According to rigid-ion Morse (force field), Zn2SnSiO6 (R3) has a single-crystal elastic constant C44 of 88.99 GPa, a Poisson's ratio (Hill) of 0.308, a v_L (polycrystal) of 7.414 km/s, a transverse elastic wave velocity in the polycrystal of 3.905 km/s and a θ_D from elastic constants of 606.2 K.

At the r²SCAN level, Cu2TeSe6 (P-31m) shows a single-crystal elastic constant C44 of 20.10 GPa, a Poisson's ratio (Hill) of 0.359, a v_L (polycrystal) of 3.998 km/s, a transverse elastic wave velocity in the polycrystal of 1.873 km/s and a θ_D from elastic constants of 228.3 K.

According to PET-MAD-S 1.6 (machine-learned potential), intermetallic TaPt6Sn (P4/mmm) has a single-crystal elastic constant C44 of 64.32 GPa, a Poisson's ratio (Hill) of 0.332, a v_L (polycrystal) of 3.776 km/s, a transverse elastic wave velocity in the polycrystal of 1.893 km/s and a θ_D from elastic constants of 250.5 K.

According to PET-OMat-S (machine-learned potential), intermetallic Mo4Re (I4/m) has a single-crystal elastic constant C44 of 106.8 GPa, a Poisson's ratio (Hill) of 0.307, a v_L (polycrystal) of 5.869 km/s, a transverse elastic wave velocity in the polycrystal of 3.097 km/s and a θ_D from elastic constants of 412.2 K. As measured, Mo0.8Re0.2 (alloy, bcc, Im-3m) has a Debye temperature of 420 K (calorimetric).

At the PET-MAD-S 1.6 (machine-learned potential) level, KBrF6 (R-3m) shows a single-crystal elastic constant C44 of 7.24 GPa, a Poisson's ratio (Hill) of 0.287, a v_L (polycrystal) of 3.289 km/s, a transverse elastic wave velocity in the polycrystal of 1.796 km/s and a θ_D from elastic constants of 242.2 K.

According to MACE-MPA-0 (machine-learned potential), Hg7S2Te5 (R3m) has a single-crystal elastic constant C44 of 11.97 GPa, a Poisson's ratio (Hill) of 0.336, a v_L (polycrystal) of 2.755 km/s, a transverse elastic wave velocity in the polycrystal of 1.370 km/s and a θ_D from elastic constants of 140.9 K.

According to PBEsol+D3, bcc Rb has a single-crystal elastic constant C44 of 2.44 GPa and a Poisson's ratio (Hill) of 0.332. In the lab, Rb (Im-3m) shows a C44 of 1.71 GPa (cubic, single crystal, 170 K) and a Poisson's ratio of 0.3 (bcc, 298 K).

According to r²SCAN, CoNi3Se4 (P-43m) has a single-crystal elastic constant C44 of 21.20 GPa, a highest spin moment of any atom of 1.670 Bohr magnetons, an orbital contribution to the magnetic moment of the most magnetic element of 0.063 Bohr magnetons, a Poisson's ratio (Hill) of 0.304, a v_L (polycrystal) of 3.683 km/s and a transverse elastic wave velocity in the polycrystal of 1.954 km/s.

According to PET-OMat-S (machine-learned potential), the titanium molybdenum magnesium carbide TiMoMgC (P6_3mc) has a single-crystal elastic constant C44 of 47.64 GPa, a Poisson's ratio (Hill) of 0.250, a v_L (polycrystal) of 6.138 km/s, a transverse elastic wave velocity in the polycrystal of 3.542 km/s and a θ_D from elastic constants of 477.4 K.

At the PET-OMat-S (machine-learned potential) level, the hafnium vanadium magnesium carbide HfV3Mg2C2 (P3m1) shows a single-crystal elastic constant C44 of 40.84 GPa, a Poisson's ratio (Hill) of 0.275, a v_L (polycrystal) of 5.462 km/s, a transverse elastic wave velocity in the polycrystal of 3.045 km/s and a θ_D from elastic constants of 412.3 K.

At the SevenNet-0 (machine-learned potential) level, intermetallic FePtGa2 (P4/mmm) shows a single-crystal elastic constant C44 of 25.73 GPa, a Poisson's ratio (Hill) of 0.407, a v_L (polycrystal) of 3.559 km/s, a transverse elastic wave velocity in the polycrystal of 1.409 km/s and a θ_D from elastic constants of 196.4 K.

At the SevenNet-l3i5 (machine-learned potential) level, intermetallic Ti4AuIn3 (P4/mmm) shows a single-crystal elastic constant C44 of 42.85 GPa, a Poisson's ratio (Hill) of 0.376, a v_L (polycrystal) of 4.218 km/s, a transverse elastic wave velocity in the polycrystal of 1.879 km/s and a θ_D from elastic constants of 237.2 K.

At the MACE-MPA-0 (machine-learned potential) level, In2CoNiBi2 (R3m) shows a single-crystal elastic constant C44 of 36.86 GPa, a Poisson's ratio (Hill) of 0.306, a v_L (polycrystal) of 3.272 km/s, a transverse elastic wave velocity in the polycrystal of 1.728 km/s and a θ_D from elastic constants of 205.4 K.

At the PET-OMat-S (machine-learned potential) level, intermetallic Pd2AuCuSn4 (P-3m1) (constrained to the Co2AuCuSn4 lattice) shows a single-crystal elastic constant C44 of 62.07 GPa and a Poisson's ratio (Hill) of 0.434.

At the PET-MAD-S 1.6 (machine-learned potential) level, the tantalum tungsten molybdenum carbide TaW4MoC6 (P3m1) shows a single-crystal elastic constant C44 of 28.52 GPa, a Poisson's ratio (Hill) of 0.422, a v_L (polycrystal) of 5.110 km/s, a transverse elastic wave velocity in the polycrystal of 1.872 km/s and a θ_D from elastic constants of 269.3 K.

According to GGA-PBEsol, the iron palladium boride Fe2PdB2 (P4/mbm) has a single-crystal elastic constant C44 of 151.9 GPa, a Poisson's ratio (Hill) of 0.330, a v_L (polycrystal) of 6.557 km/s, a transverse elastic wave velocity in the polycrystal of 3.301 km/s and a θ_D from elastic constants of 523.7 K.